Simulation summary

HSE06 run on Al3Ti2Hf4C3 (space group C2/c), neutral Al vacancy (site 2 of 2), 24-atom cell finished: DOS near E_F (about ±0.4 eV) = 0.351 states/eV per atom